LaLuY2N3F3 (Pm, no. 6) by r2SCAN (remark: doubtful: it includes the strain energy of another functional's geometry) → energy of mixing from La2Y2N3F3 and Lu2Y2N3F3 in the Pm structure 16.10 meV/atom